Computed values

According to r2SCAN+rVV10, the ligand transfer F* + Hacac → acac* + HF, which hands acac to a top Al atom (originally bonded to 5 F) on α-AlF3(11-20) (1.39 nm² cell) (remark: the product has a lower form) has a d(O–Al) of the new bond in the product of 1.71 angstrom. According to r2SCAN+rVV10, the ligand transfer F* + HCOOH → HCOO* + HF, which hands HCOO to a top Al atom (originally bonded to 2 O and 2 F) on fluorinated α-Al2O3(0001), with 10.2 F per nm² (1.37 nm² cell) (remark: the starting site has a lower form) has a d(O–Al) of the new bond in the product of 1.86 angstrom.